Simulation summary

## HgCu2O4 (space group I41/a)
an optimally tuned hybrid with spin-orbit coupling results
calculated band gap: 1.04 eV

## BaNdON (space group P4/nmm)
DFT (r2SCAN) results
density: 6.37 g/cm³
energy above competing phases: 127 meV/atom

## La3As2Se(010) surface (space group Immm)
DFT (r2SCAN) results
adsorption energy of whole CO in r2SCAN: -0.88 eV

## TaHf2LiN4 (space group P4/mmm)
DFT (r2SCAN) results
density: 11.71 g/cm³
energy above competing phases: 65 meV/atom
cohesive energy: 6.79 eV/atom
states at Fermi level: 0.16 per eV per atom